First-principles data

[DLPNO-CCSD(T)/CBS//B3LYP-D4 plus ωB97M-V/SMD solvation] H₂O₂ + GeH₃(GeH₃) reaction yielding H₂O + GeH₂(OH)(GeH₃) in water, 1 mol dm⁻³ in pure water, undissociated forms, no explicit solvent (remark: checked against only a few measurements): Gibbs energy of reaction at 25 °C = -363.0 kJ/mol
[r2SCAN-D4/SMD//B3LYP-D4] the aqueous reaction H3PO4 + Si(OH)2(OSiH3)2 → Si(OH)2(OSiH3)(OP(O)(OH)2) + SiH3(OH), undissociated molecules at 1 mol/L in pure water, no explicit solvent (remark: checked against only a few measurements): Gibbs energy of reaction at 25 °C = 15.2 kJ/mol
[DLPNO-CCSD(T)/CBS//B3LYP-D4 plus ωB97M-V/SMD solvation] HF + GeH(OH)(SiH₃)₂ reaction yielding H₂ + GeF(OH)(SiH₃)₂ in water, 1 mol dm⁻³ in pure water, undissociated forms, no explicit solvent (remark: checked against only a few measurements; the continuum hydrates HF too weakly): Gibbs energy of reaction at 25 °C = -39.5 kJ/mol
[LC-ωPBE-D3(BJ)/SMD//B3LYP-D4] HF + Ti(OH)₃(OSi(OH)₃) → Si(OH)₄ + TiF(OH)₃ (in water), 1 mol dm⁻³ in pure water, undissociated forms, no explicit solvent (remark: checked against only a few measurements; the continuum hydrates HF too weakly): Gibbs energy of reaction at 25 °C = -46.6 kJ/mol
[DLPNO-CCSD(T)/CBS//B3LYP-D4 plus ωB97M-V/SMD solvation] the aqueous reaction HOOCCOOH + Zn(OH)(OSn(OH)3)(H2O)2 → Zn(OH)(OC(O)(C(O)(OH)))(H2O)2 + Sn(OH)4, undissociated molecules at 1 mol/L in pure water, no explicit solvent (remark: checked against only a few measurements): Gibbs energy of reaction at 25 °C = -65.9 kJ/mol
[DLPNO-CCSD(T)/CBS//B3LYP-D4 plus ωB97M-V/SMD solvation] the aqueous reaction Br2 + Al(OH)2(SbH2)(H2O) → SbH2Br + AlBr(OH)2(H2O), undissociated molecules at 1 mol/L in pure water, no explicit solvent (remark: checked against only a few measurements): Gibbs energy of reaction at 25 °C = -306.7 kJ/mol
[PBE0-D3(BJ)/SMD//B3LYP-D4] Si(OH)₃(CH₂CH₃) + H₂O reaction yielding CH₃(CH₃) + Si(OH)₄ in water, 1 mol dm⁻³ in pure water, undissociated forms, no explicit solvent (remark: checked against only a few measurements): Gibbs energy of reaction at 25 °C = -101.6 kJ/mol
[PBE0-D3(BJ)/SMD//B3LYP-D4] HCl + Ti(OH)₃(OTi(OH)₃) → TiCl(OH)₃ + Ti(OH)₄ (in water), 1 mol dm⁻³ in pure water, undissociated forms, no explicit solvent (remark: checked against only a few measurements): Gibbs energy of reaction at 25 °C = -24.5 kJ/mol
[r2SCAN-D4/SMD//B3LYP-D4] HCl + SiH(SiH₃)₃ reaction yielding H₂ + SiCl(SiH₃)₃ in water, 1 mol dm⁻³ in pure water, undissociated forms, no explicit solvent (remark: checked against only a few measurements): Gibbs energy of reaction at 25 °C = -59.1 kJ/mol
[ωB97M-V/C-PCM//B3LYP-D4] the aqueous reaction HF + GeH2(OH)(SnH3) → GeH2F(OH) + SnH4, undissociated molecules at 1 mol/L in pure water, no explicit solvent (remark: checked against only a few measurements): Gibbs energy of reaction at 25 °C = -38.1 kJ/mol
[LC-ωPBE-D3(BJ)/SMD//B3LYP-D4] the aqueous reaction HF + H16Si10 (SMILES [SiH2]1[SiH]2[SiH2][SiH]3[SiH2][SiH]1[SiH2][SiH]([SiH2]2)[SiH2]3) → H17FSi10 (SMILES F[SiH2][SiH]1[SiH2][SiH]2[SiH2][SiH2][SiH2][SiH]([SiH2]1)[SiH2]2), undissociated molecules at 1 mol/L in pure water, no explicit solvent (remark: checked against only a few measurements; the continuum hydrates HF too weakly): Gibbs energy of reaction at 25 °C = -45.7 kJ/mol
[LC-ωPBE-D3(BJ)/SMD//B3LYP-D4] the aqueous reaction H2O + Sc(OH)2(NHSc(OH)2(H2O))(H2O) → Sc(OH)2(NH2)(H2O) + Sc(OH)3(H2O), undissociated molecules at 1 mol/L in pure water, no explicit solvent (remark: checked against only a few measurements): Gibbs energy of reaction at 25 °C = -44.9 kJ/mol